Computed values

Compound  Symmetry  System  Theory  Result
Zr2Re3Zn  R-3m  (10-17) surface  DFT-r2SCAN  surface energy σ 2.62 J/m²
FeRe$_{3}$O$_{12}$  P6$_{3}$/m, hexagonal  -  r2SCAN+U  heat of formation -1.77 eV per atom
CaSn$_{6}$  R$\bar{3}$m, rhombohedral  -  DFT-r2SCAN  compression modulus 41 GPa
Zn$_{3}$MoO$_{6}$  P2$_{1}$2$_{1}$2$_{1}$, orthorhombic  -  the learned potential PET-OMATPES, at its own relaxed structure and not DFT's  volume V after geometry optimisation with a machine-learned force field 11.89 Å^3/atom; ML-potential energy of formation for structures optimised with the same potential -1.720 eV per atom; MLIP energy above competing phases (MLIP-relaxed structures) 116 meV/atom
Na$_{4}$PbNiO$_{3}$  P4/mmm, tetragonal  double counting: following, bands: pbesol, kelvin: 600  PBEsol+DMFT at 600 K, paramagnetic  band gap of the paramagnetic state from DMFT 0.0 eV; m*/m$_{DFT}$ from DMFT 1.11; DMFT electronic specific heat coefficient per formula unit 2.4 mJ/(mol K²); maximum single-axis long-lived local moment of the paramagnetic phase from DMFT 0.07 μB; max. local √⟨m_z²⟩ (DMFT) 0.95 μB
Sc7Si3  R-3  -  DFT-r2SCAN  mass density 3.17 g cm⁻³; energy relative to competing phases 31 meV/atom; crystal binding energy relative to isolated atoms 4.84 eV per atom; density of states at the Fermi level 0.64 per eV per atom
TiGe$_{2}$N$_{4}$  P$\bar{3}$m1, trigonal  no spin  DFT-r2SCAN  mass density 5.16 g cm⁻³; crystal binding energy relative to isolated atoms 5.14 eV per atom
MgB$_{4}$  Pnma, orthorhombic  -  DFT-r2SCAN  calculated energy band gap 0.44 eV